DFT results

Formula  System  Method  Remark  sum of Li atomic spin populations [electrons]  sum of Mg atomic spin populations [electrons]  sum of Na atomic spin populations [electrons]  sum of O atomic spin populations [electrons]
rock salt MgO  Li_Mg–Na_Mg pair, q = 0, S = 1, near-C2v point group  HSE  HSE06, which gave the structure, may spread the hole too far  0.00  -0.04  0.00  2.03